Simulation summary

crystal; space group; system; theory; remark; result
ZrO2; P21/c; Cu migration by the interstitial mechanism, monoclinic, charge +2, unpaired electrons: 1; r²SCAN; -; migration energy (E_m) for three-dimensional transport 2.97 eV
hafnium dioxide; No. 29; Sc_{Hf}–Al_{Hf} center; r²SCAN; -; metastable transition level ε(2-/-) measured from the VBM 0.62 eV
Sr4RhTaO8; No. 65; point defect Ta_{Rh}; r2SCAN with HSE06 band edges; further charges may be stable; "unpaired electron count at charge +2 0.00; unpaired electron count at charge +1 1"
Ba3Sr3Sb2N2; No. 194; point defect Vac_{Sb}, site 2a at 0 0 0; HSE; further charges may be stable; "transition level ε(+/2+) measured from the VBM 0.61 eV; transition level ε(+/2+) measured down from the CBM 0.73 eV; transition level ε(0/+) measured from the VBM 1.34 eV; transition level ε(0/+) measured down from the CBM 0.00 eV"
BaCl2·H2O; No. 62; point defect H_{i}; r2SCAN with HSE06 band edges; -; "transition level ε(-/+) measured from the VBM 3.49 eV; transition level ε(-/+) measured down from the CBM 3.12 eV"
SrZnPF; No. 129; point defect Fe_{Zn}, in the growth that favours it most; r2SCAN with HSE06 band edges; -; formation energy (E_F = E_g/2) 0.48 eV
BaMgBiF; P4/nmm; F on Bi's site; DD-RSH-CAM; further charges may be stable; "transition level ε(+/2+) measured from the VBM 0.64 eV; transition level ε(+/2+) measured down from the CBM 1.07 eV; transition level ε(0/+) measured from the VBM 0.89 eV; transition level ε(0/+) measured down from the CBM 0.82 eV"
pyrite-type GeN2; -; point defect Si_{N}, in equilibrium with the phases into which the crystal would decompose; r2SCAN with HSE06 band edges; -; "formation energy (charge +3, Fermi level at VBM) 6.87 eV; formation energy (charge +2, Fermi level at VBM) 6.94 eV; formation energy (charge +1, Fermi level at VBM) 7.26 eV; formation energy (charge 0, Fermi level at VBM) 8.05 eV; formation energy (charge -1, Fermi level at VBM) 9.14 eV"